DFT results

MnPd6Ag in P4/mmm by DFT-r2SCAN -> log moment slope with log volume 0.37, hydrostatic bulk modulus 159 GPa
monoclinic Sc₂Pd₃Au₂ in C2/m by DFT-r2SCAN -> electrons per atom (filled shells, Sc 3d) 1.8, band centre from the Fermi level (filled shells, Sc 3d) -2.52 eV, electrons per atom (filled shells, Pd 4d) 9.4, band centre from the Fermi level (filled shells, Pd 4d) -2.89 eV, electrons per atom (filled shells, Au 5d) 9.6, band centre from the Fermi level (filled shells, Au 5d) -4.73 eV
LaZrCo in P4/nmm by DFT-r2SCAN -> shear modulus 27.5 GPa, Young's modulus 74.4 GPa, Poisson ratio 0.35, density 7.20 g/cm³, hydrostatic bulk modulus 82.7 GPa, universal anisotropy index 0.41
SiO2 in I-42d by DFT-r2SCAN -> electron density of states mass 0.55 m_e, effective density of conduction states at 300 K 1e+19 per cm³, distance to the next conduction band 3.11 eV, hole mass 4.3 m_e, hole density of states mass 6.6 m_e, effective density of valence states at 300 K 4.3e+20 per cm³
MoAl5 in P6322 by DFT-r2SCAN -> field gradient Vzz (Mo) 7.02 ×10²¹ V/m², field gradient's asymmetry (Mo) 0.00, quadrupole coupling size (Mo) 3.73 MHz, highest NQR line (Mo) 1.12 MHz
tetragonal ZrCuAs₂ in I4/mmm by DFT-r2SCAN -> mean Bader basin volume (Zr) 14.3 Å³, mean Bader basin volume (Cu) 12.4 Å³, mean Bader basin volume (As) 20.6 Å³
rhombohedral La₃YPt₈ in R3m by DFT-r2SCAN -> states at the Fermi level per eV per atom of its element (La 5d) 0.28, states at the Fermi level per eV per atom of its element (La 4f) 0.057, states at the Fermi level per eV per atom of its element (Y 4d) 0.31, states at the Fermi level per eV per atom of its element (Pt 5d) 0.14
Re2NS2Cl11 in C2/c by r2SCAN+rVV10 -> quadrupole coupling size (N) 3.81 MHz, highest NQR line (N) 2.90 MHz, field gradient Vzz (S) 20.1 ×10²¹ V/m², field gradient's asymmetry (S) 0.85, quadrupole coupling size (S) 33.7 MHz, highest NQR line (S) 18.8 MHz
monoclinic Y₄Sc₃ in C2/m by DFT-r2SCAN -> nearest neighbours (Y–Sc) 3.36 Å, nearest neighbours (Sc–Sc) 3.38 Å
Ag2GeTeO6 in P-31c by DFT-HSE06 -> calculated least direct gap 1.75 eV, calculated band gap with spin-orbit coupling 1.72 eV, calculated least direct gap with spin-orbit coupling 1.72 eV
orthorhombic Sc₂GaTe in Cmcm by DFT-r2SCAN -> plasma frequency 2.57 eV, rms Fermi velocity 2.91 ×10⁵ m/s, resistivity times mean free path 23.3 ×10⁻¹⁶ Ω m², lowest plasma frequency 1.72 eV, highest plasma frequency 3.41 eV, resistivity times mean free path along best axis 13.6 ×10⁻¹⁶ Ω m²
tetragonal Nb₂CuZn in P4/mmm by DFT-r2SCAN -> mean interband ε2 from 800 to 2500 nm 29
monoclinic CaYAg₆ in C2/m by DFT-r2SCAN -> interband ε2 (0.5 eV) 96, interband ε2 (0.75 eV) 48, interband ε2 (1 eV) 32, interband ε2 (1.25 eV) 19, interband ε2 (1.5 eV) 10, interband ε2 (2 eV) 7.4
Ta2Nb3W3 in Immm by DFT-r2SCAN -> electrons per atom (filled shells, Ta 5d) 4.0, band centre from the Fermi level (filled shells, Ta 5d) -1.87 eV, electrons per atom (filled shells, Nb 4d) 4.3, band centre from the Fermi level (filled shells, Nb 4d) -2.04 eV, electrons per atom (filled shells, W 5d) 5.0, band centre from the Fermi level (filled shells, W 5d) -1.96 eV
orthorhombic SrCoSi₂ in Cmcm by DFT-r2SCAN -> volume 18.1 Å³/atom
CoNiCu in P4/nmm by DFT-r2SCAN -> interband ε2 (0.5 eV) 62, interband ε2 (0.75 eV) 57, interband ε2 (1 eV) 40, interband ε2 (1.25 eV) 34, interband ε2 (1.5 eV) 28, interband ε2 (2 eV) 20